Cu3Au-type Zn$_3$Mn, (111) face, 8.8 Å thick
functional: LDA
remark: not the ground state; doubtful
spin polarisation in the vicinity of the Fermi level: -30.46 %

AlGaO$_3$ [R3c], (11$\bar{2}$0) face, 4.9 Å thick
functional: HSE06@PBE
ionization potential (IP): 8.14 eV

InScYN$_3$ [Imm2]
functional: PBE
unit-cell parameter a: 3.343 angstrom
unit-cell parameter b: 4.745 angstrom
cell parameter along the c axis: 9.933 angstrom
density: 6.128 g cm⁻³
avg. NN distance r$_{NN}$: 2.308 angstrom
minimum distance between any two atoms: 2.264 angstrom

3R-MoS2 [R3m], sheet, 4 layers
functional: HSE06
remark: doubtful: the step to a band edge, which was taken from another method's bands, may not hold here
calculated smallest valence-to-conduction band gap at the same k-point: 2.157 eV